DFT results

We ran DFT (PBEsol) on As3 In4 P1 (I2<sub>1</sub>2<sub>1</sub>2<sub>1</sub>) and found that its computed band gap is 0.0 eV.
As measured, LiNbO3 (R3c) has a band gap of 3.9 eV. When paraelectric LiNbO<sub>3</sub> (R-3c) is calculated with HSE06@PBE, the computed band gap is 4.6 eV.
In experiments on unstrained HfO2 (phase not stated), the band gap is 5.6 eV. When t-HfO<sub>2</sub> ((001)-plane biaxial strain: +1%) is calculated with GW (G0W0@PBE), the computed band gap is 6.0 eV.
We ran HSE06@PBE on Ge2CO6 (C222) (at 5 GPa) and found that its computed band gap is 5.5 eV.
In experiments on unstrained Cu2 Se4 Sn1 Zn1 (tetragonal, I-4), the band gap is 1.0 eV. When Cu2 Se4 Sn1 Zn1 (I-42m) (uniaxial strain ∥ [001]: -2%) is calculated with PBE+rVV10L, the computed band gap is 0.0 eV.
We ran DFT (PBE) on As1 Ba1 I1 Pb1 (Pmm2) (remark: doubtful: the gap is so narrow that the bands may be crossed or inverted) and found that its computed band gap is 0.1 eV.
When F6 Sn1 Tl2 (P-3m1) (using the Cs<sub>2</sub>SnF<sub>6</sub> cell parameters) is calculated with HSE06@PBE, the computed band gap is 6.1 eV.
We ran r2SCAN meta-GGA on Al6 C10 Hf3 Ti3 (P-3m1) and found that its computed band gap is 0.0 eV.
We ran DFT (PBEsol) on C6 Hf1 Nb2 Ta2 Ti1 (P3m1) (uniaxial strain ∥ [0001]: +2.4%) and found that its computed band gap is 0.0 eV.
When Al1 Bi2 In1 (P3m1) is calculated with HSE06 hybrid DFT, the computed band gap is 0.0 eV.
We ran DFT-LDA on Ag1 Hf2 Ir1 Sn2 (R3m) (uniaxial strain ∥ [1-100]: +0.8%) and found that its computed band gap is 0.7 eV.
When Ca1 Cs1 H3 (Pm-3m) ((111)-plane biaxial strain: -1%) is calculated with HSE06@PBE, the computed band gap is 4.2 eV.